Calculated properties

With AM05, we obtain for Bi2In4SSe (F222) (remark: doubtful: it includes the strain energy of another functional's geometry) a ΔH_mix relative to In2BiSe (I41/amd) and In2BiS (I41/amd) of 2.006 meV/atom. With PBEsol, we obtain for Bi4In8S3Se (C222) (remark: doubtful: the cell and its end members may not have kept one structure) a ΔH_mix relative to In2BiSe (I41/amd) and In2BiS (I41/amd) of 1.373 meV/atom.